DFT results

DFT (PBE) gives BaSrCaMgSi2O8 (P3m1) (-3% uniaxial strain along [0001]) a ⟨ε⊥⟩ of 0.652 %.
PBE+D3(BJ) predicts that TiVCl6 (P-31m) (+1.6% uniaxial strain along [0001]) has a ⟨ε⊥⟩ of -0.242 %.
DFT (PBE) gives Al2GaP2As (P3m1) (+1% uniaxial strain along [11-20]) a ⟨ε⊥⟩ of -0.238 %.
DFT (PBE) predicts that Ba2MnSnO6 (P-3m1) (+0.5% uniaxial strain along [0001]) has a ⟨ε⊥⟩ of -0.049 %.